Computed values

a-Al2O3 functionalized with OH at 7.2 groups/nm², surface Al atom (bonded to 5 O, and to N of the adsorbate; 1.9 Å below the adsorbate-free surface's top heavy atom) beside intact adsorbed MeNH2, coverage 0.90 per nm²
functional: HSE06 ΔSCF on r2SCAN+rVV10 geometries
remark: one small patch, and a learned potential made the glass; the surface is metastable, as it has a lower form
Al 2p3/2 BE shift from the substrate signal: 0.55 eV